DFT results

r²SCAN run on Ag4TiS4 in I-42m finished: harmonic average of the effective mass of holes over crystal directions = 0.956 m_e
r2SCAN+SOC run on Na₂In₃Br₂Cl₃ in Cm (remark: doubtful) finished: harmonic average of the effective mass of holes over crystal directions = 1.579 m_e
r²SCAN run on Al₄P₃N in P-43m finished: harmonic average of the effective mass of holes over crystal directions = 0.418 m_e, maximum phonon frequency at Γ (simulation cell) = 520.2 cm⁻¹, ΔH_mix relative to AlP (F-43m) and AlN (F-43m) = 192.5 meV/atom
DFT-LDA run on Rb₄KAgTe₂H₂ in I4/mmm finished: harmonic average of the effective mass of holes over crystal directions = 0.455 m_e
r²SCAN run on Li₂CdSnS₃Se in Cm (remark: doubtful) finished: harmonic average of the effective mass of holes over crystal directions = 0.632 m_e
GGA-PBEsol run on B5NAs4 in Imm2 (remark: doubtful: the gap is so narrow that the bands may be inverted) finished: harmonic average of the effective mass of holes over crystal directions = 0.244 m_e
r2SCAN+D3(BJ) run on CsRb₂KH₄ in P4/mmm finished: harmonic average of the effective mass of holes over crystal directions = 0.792 m_e, maximum phonon frequency at Γ (simulation cell) = 662.7 cm⁻¹
GGA-PBEsol run on Hg₂SiSe₃S in P1 finished: harmonic average of the effective mass of holes over crystal directions = 0.629 m_e, VRH shear modulus G = 18.50 GPa, Hill Young's modulus EH = 47.20 GPa, maximum phonon frequency at Γ (simulation cell) = 473.1 cm⁻¹, ΔH_mix relative to Hg₂SiS₄ (I-4) and Hg₂SiSe₄ (I-4) = 1.936 meV/atom, Poisson's ratio (Voigt–Reuss–Hill average) = 0.276
r2SCAN+D3(BJ) run on Sb₄O₄SeS in Pm finished: harmonic average of the effective mass of holes over crystal directions = 0.809 m_e, maximum phonon frequency at Γ (simulation cell) = 631.8 cm⁻¹
r²SCAN run on Pb₂HgSeTe₂ in P1 (remark: doubtful) finished: harmonic average of the effective mass of holes over crystal directions = 0.351 m_e
MGGAC run on ordered AlAs₀.₈Sb₀.₂ in I-4 finished: harmonic average of the effective mass of holes over crystal directions = 0.328 m_e
r²SCAN run on CdAt₂ in I-42d finished: harmonic average of the effective mass of holes over crystal directions = 0.547 m_e, maximum phonon frequency at Γ (simulation cell) = 128.6 cm⁻¹
BEEF-vdW run on BaIn₂Te₂Se₂ in C2 (remark: doubtful) finished: harmonic average of the effective mass of holes over crystal directions = 0.919 m_e
GGA-PBEsol run on BeZn₄S₄Te in R3m (remark: doubtful: the gap is so narrow that the bands may be inverted) finished: harmonic average of the effective mass of holes over crystal directions = 0.281 m_e
r²SCAN run on InAl₃P₂Sb₂ in R3m finished: harmonic average of the effective mass of holes over crystal directions = 0.250 m_e
optB88-vdW run on Sr2SCl2 in P-3m1 (remark: doubtful: it relaxed to a cell whose proportions differ from the given one's by over 8%) finished: harmonic average of the effective mass of holes over crystal directions = 1.159 m_e, VRH shear modulus G = 15.41 GPa, Hill Young's modulus EH = 40.33 GPa, elastic stiffness c11 = 65.49 GPa, elastic stiffness c12 = 30.65 GPa
r2SCAN+D3(BJ) run on Cs₂Sn₂Br₅Cl in Pmc2₁ finished: harmonic average of the effective mass of holes over crystal directions = 1.346 m_e
PBEsol+D3(BJ) run on Mg₃O₂Se in Immm (remark: doubtful) finished: harmonic average of the effective mass of holes over crystal directions = 0.433 m_e
r²SCAN run on YNbO₄ in I4₁/amd finished: harmonic average of the effective mass of holes over crystal directions = 1.539 m_e, maximum phonon frequency at Γ (simulation cell) = 908.9 cm⁻¹
MS2 run on SrPtH₄ in Immm (remark: doubtful) finished: harmonic average of the effective mass of holes over crystal directions = 1.195 m_e
WC run on LiCuGa2O4 in P-6m2 (remark: doubtful) finished: harmonic average of the effective mass of holes over crystal directions = 7.725 m_e
GGA-PBEsol run on AgTlSnClF₅ in P1 (remark: doubtful) finished: harmonic average of the effective mass of holes over crystal directions = 8.454 m_e
DFT-LDA run on Ca4AsSbO in I4mm finished: harmonic average of the effective mass of holes over crystal directions = 0.286 m_e, VRH shear modulus G = 39.64 GPa, Hill Young's modulus EH = 97.16 GPa, elastic stiffness c11 = 128.9 GPa, elastic stiffness c12 = 30.83 GPa
r²SCAN run on Ba3Sc2S6 in I4/mmm finished: harmonic average of the effective mass of holes over crystal directions = 0.649 m_e